DFT results

bare Si(100), with buckled dimers (p(2×2)) versus amorphous HfO2 with 6.7 OH per nm², initial uptake of methylsilane with no inhibitor, precursor at 10 Pa
functional: transition-state theory on rev-vdW-DF2//r²SCAN+rVV10 (no better than guessing on published processes)
remark: this method missed its lab check on sticking probabilities; first steps on ideal surfaces, not a film's selectivity; one patch of a glass that a learned potential made; this approach missed its lab check on selectivity; uptake on bare Si may be too low
rate of uptake on bare silicon normalised to that on HfO<sub>2</sub> (log10 of the ratio, 400 °C): 3.2
rate of uptake on bare silicon normalised to that on HfO<sub>2</sub> (log10 of the ratio, 500 °C): 2.6